compound & symmetry & system & functional & remark & result \\
\hline
CaZnAsH & R-3m & - & mBEEF & doubtful: it includes the strain energy of another functional's geometry & formation energy from the elements -0.74 eV per atom \\
Hf2VPtN & P4/mmm & neutral Hf-on-V antisite, 30-atom cell, from the pure elements & LDA & doubtful: it includes the strain energy of another functional's geometry & formation energy E$_f$ 0.02 eV \\
LaCoIn5 & P4/mmm & neutral In-on-Co antisite, 28-atom cell & HSE06 & - & electronic density of states near the Fermi level (within about 0.4 eV) 0.377 states/eV per atom \\
CrIr$_5$ & - & (10-10)-oriented slab, t$_{film}$ ≈ 12 Å, surface ∥ parent {11-20}_hex, Ni replacing the outermost Ir & PBEsol & - & vacuum work function 4.84 eV \\
Ti3IrO & Cmcm & - & SevenNet-0 (machine-learned potential) & doubtful: it relaxed to a cell whose proportions differ from the given one's by over 8% & formation energy from the elements -1.33 eV per atom \\
orthorhombic BaAg$_2$Te$_2$(010) surface & Pnma, no. 62 & slab thickness = 6.9 Å & HSE06 & - & calculated band gap 1.55 eV \\
rhombohedral CsCd$_2$BO$_3$Cl$_2$ & R32, no. 155 & - & PBEsol+D3 & - & hole effective mass (harmonic mean over directions) 2.086 m_e; Hill-averaged shear modulus G$_H$ 7.16 GPa; VRH-averaged elastic modulus E 19.60 GPa; elastic stiffness c11 66.32 GPa; elastic stiffness c12 33.66 GPa; elastic stiffness c13 19.22 GPa \\
SrPtAuIn & R3m & neutral Sr vacancy, 32-atom cell & PBEsol & - & electronic density of states near the Fermi level (within about 0.4 eV) 0.406 states/eV per atom \\
CrNi5Zn4 & P4/mmm & (110) surface, 3.6 Å film & HSEsol & - & vacuum work function 4.52 eV \\
monoclinic SrCa$_5$Zn$_6$ & C2/m, no. 12 & neutral vacant Zn site (next to 7 Ca, 1 Sr and 6 Zn), vs. pure elements, 36 atoms/cell & r²SCAN & - & formation energy E$_f$ 0.69 eV \\
monoclinic SrHOBr(010) surface & C2/m, no. 12 & slab thickness = 10.6 Å & HISS & doubtful: it includes the strain energy of another functional's geometry & γ$_{surf}$ 0.41 J/m² \\
orthorhombic Ti$_5$Ge(100) surface & Cmmm, no. 65 & slab thickness = 7.8 Å & LDA & doubtful: it includes the strain energy of another functional's geometry & γ$_{surf}$ 1.97 J/m² \\
tetragonal Ru$_3$ZnSi$_2$(101) surface & P4/mmm, no. 123 & slab thickness = 11.1 Å & PBEsol & - & vacuum work function 4.45 eV \\
monoclinic AlBN$_2$(010) surface & Pc, no. 7 & slab thickness = 5.6 Å & PBEsol & - & calculated band gap 2.61 eV \\
trigonal Hf$_9$Zr$_6$PSe$_{20}$Te$_9$ & P31m, no. 157 & - & rev-vdW-DF2 & - & electronic density of states near the Fermi level (within about 0.4 eV) 0.218 states/eV per atom \\
orthorhombic ScGa & Cmcm, no. 63 & - & PBEsol & - & electronic density of states near the Fermi level (within about 0.2 eV) 0.862 states/eV per atom; mean Fermi velocity ⟨v$_F$⟩ 3.119 10⁵ m/s \\
trigonal HfZrNb$_2$N$_4$ & P3m1, no. 156 & Nb-site W (site 1 of 2), 1 out of 8 & MACE-MPA-0 (machine-learned potential) & - & ΔE$_{sub}$ 2.35 eV \\
scheelite calcium wolframate & - & Ca-site Hf, 25% Hf doping & PBEsol & doubtful: the moment doesn't fit the electron count, so bands are partly filled on this k-mesh & net magnetic moment of the simulation cell (spin only) 0.890 μ_B; largest local spin magnetic moment μ$_{spin}$ 0.393 μ_B \\
SrPt2GaGe & P4/nmm & - & PBEsol & - & electronic density of states near the Fermi level (within about 0.2 eV) 0.568 states/eV per atom \\
triclinic Y$_8$Si$_3$Ge$_5$O$_{28}$ & P1, no. 1 & - & HSE06 & - & atomic volume 12.7 Å³ per atom \\
Au2Ga2Sb & P63/mmc & (0001) surface, 6.4 Å film & HSE06 & - & calculated band gap 0.00 eV \\
triclinic Pt$_5$Se$_8$Te$_2$ & P-1, no. 2 & Se-site S (site 1 of 4), 1 out of 16 & r2SCAN+D3(BJ) & - & electronic density of states near the Fermi level (within about 0.4 eV) 0.250 states/eV per atom \\
hexagonal FePd$_3$ & P6$_3$/mmc, no. 194 & neutral Fe-on-Pd antisite, 24 atoms per supercell & r²SCAN & - & average outward breathing displacement of the defect's nearest neighbours -0.035 Å; maximum displacement of a host atom from its unrelaxed position 0.051 Å \\
orthorhombic Sr$_2$Ag$_4$SbAs$_3$ & C222, no. 21 & As-site Sn (8-fold site), 1 out of 9 & HISS & - & electronic density of states near the Fermi level (within about 0.4 eV) 0.195 states/eV per atom \\
tetragonal BeSiSb$_2$ & I-42d, no. 122 & - & SevenNet-l3i5+D3(BJ) (machine-learned potential) & - & elastic stiffness c44 39.20 GPa; VRH Poisson's ratio 0.336; longitudinal wave velocity of the polycrystalline aggregate 4.888 km/s; aggregate shear-wave velocity V$_S$ 2.428 km/s; θ$_D$^el 281.9 K \\
monoclinic Rb$_2$ThCl$_2$I$_4$ & C2/m, no. 12 & neutral vacant Th site, vs. pure elements, 36 atoms/cell & r²SCAN & - & formation energy E$_f$ 10.03 eV \\
tetragonal Ti$_3$Ru$_2$(110) surface & P4/mmm, no. 123 & slab thickness = 6.5 Å & PBEsol & - & electronic density of states near the Fermi level (within about 0.2 eV) 0.933 states/eV per atom \\
monoclinic BiSb$_2$GaSe$_6$ & Cm, no. 8 & ultrathin sheet, 1 monolayer & HSE06 & - & calculated band gap 1.06 eV \\
tetragonal Sc$_2$TaNbGe$_2$(001) surface & P-4m2, no. 115 & slab thickness = 14.7 Å & HSE06 & - & vacuum work function 2.53 eV \\
trigonal InAl$_3$N$_2$P$_2$(11-20) surface & P3m1, no. 156 & slab thickness = 8.8 Å & HSEsol & - & CBM depth below vacuum 3.96 eV \\
monoclinic Ti$_7$CuAl$_6$ & P2/m, no. 10 & neutral vacant Al site (site 3 of 3), 28 atoms per supercell & r²SCAN & - & electronic density of states near the Fermi level (within about 0.4 eV) 0.902 states/eV per atom \\
corundum-type vanadium trioxide & - & - & PBEsol+DMFT & - & largest long-lived d-shell local moment in the paramagnetic state 1.621 μ_B; largest instantaneous d-shell magnetic moment 2.059 μ_B \\